Formula & Case & Method & Remark & Result \\
\hline
cleavage of the Si–Ge bond by aqueous HF2⁻ in the SiF3-Ge(GeH3)3 cluster model of SiGe & 3 extra explicit H2O, [etchant] = 1 M, associative pathway & ωB97M-V/SMD//B3LYP-D4 & this method missed its lab check; the vibrations don't confirm a saddle & E_elec(TS3, Si–Ge cleavage) − ΣE_elec(isolated reactants) -73.8 kJ/mol \\
Si–N bond-breaking reaction of Si(NH2)3-N(SiH3)2 (a cluster representing silicon nitride) with HF and H3PO4 in water & with 3 extra water molecules treated explicitly, 1 mol L⁻¹ preassembled etchant, via an associative pathway & ωB97M-V/SMD//B3LYP-D4 & this method missed its lab check & relative electronic energy of TS3 (Si-O bond formation with one H transfer) vs. separated reactants -145.4 kJ/mol \\